Computed values

TiVSi4 (space group Amm2) (+1.2% biaxial strain in the (001) plane) was studied in LDA (VWN), where its DOS near E_F (about ±0.2 eV) equals 0.526 states/eV per atom. Within DFT-PBEsol, Au3Al (space group Pm-3m) is found to have a mean atomic volume of 16 Å^3/atom. ordered Hf0.5Zr0.5C (space group R-3m) was studied in revTPSS, where its computed band gap equals 0.0 eV. Within PBEsol+D3, CaCdCl4 (space group C2/m) is found to have a K_0 of 31 GPa.